First-principles data

With optB88-vdW, we obtain for CrCo4Ga3 in P4/mmm (remark: doubtful: it includes the strain energy of another functional's geometry) an enthalpy of formation of -0.15 eV per atom.
Calculations on Cs2SiH6 in Fm-3m (+2% uniaxial strain along [001], other dimensions held) with M08-SO yield a calculated minimum direct band gap of 5.404 eV.
With SevenNet-l3i5 (machine-learned potential), we obtain for Na2AlBSe4 in I-4 an enthalpy of formation of -0.78 eV per atom.
Calculations on ZrNbF6 in Fm-3m with PBEsol (remark: doubtful: a missing or small moment may come from starting with too little spin, or none) yield an enthalpy of formation of -2.97 eV per atom.
With LDA, we obtain for Li3N in P6/mmm (+2% biaxial strain in the (0001) plane, other dimensions held) a calculated minimum direct band gap of 1.458 eV.
With r²SCAN, we obtain for Ni5In2 in Cccm a V/N of 13.3 Å3/atom.
Calculations on ScCoBC in Pmm2 with AM05 (remark: doubtful: it includes the strain energy of another functional's geometry) yield an enthalpy of formation of -0.31 eV per atom.
Calculations on Cs2NaMnH6 in P-3m1 (biaxial ε∥ = -1.5%, (0001) plane) with v2-sregTM yield a highest spin magnetic moment among all atomic sites of 2.001 Bohr magnetons.
Calculations on Ti4GaSn in P-6m2 with AM05 yield a density of states within about 0.2 eV of the Fermi energy of 1.051 states/eV per atom.
Calculations on In3B5N6As2 in Pmm2 with rev-vdW-DF2 yield a V/N of 16.4 Å3/atom.
With PET-OMat-S (machine-learned potential), we obtain for Mn7In2O6 in C2/m a Hill shear modulus of 19.01 GPa, a Hill-averaged Young's modulus of 51.65 GPa, a Poisson's ratio (Voigt–Reuss–Hill average) of 0.359, a polycrystalline longitudinal sound velocity of 4.122 km/s, a transverse acoustic velocity vT in polycrystalline form of 1.934 km/s and an elastic Debye temperature θD of 260.1 K.
Calculations on CaAgTeF in P4/nmm (uniaxial [001] strain of +0.5%) with HSE06 yield an a of 4.168 Å, a lattice parameter c of 9.704 Å, a mass density of 5.803 g/cm³, a mean distance to the closest neighbouring atom of 2.658 Å, a smallest first-neighbour distance of calcium of 2.417 Å and a maximum first-shell bond length around calcium of 2.417 Å.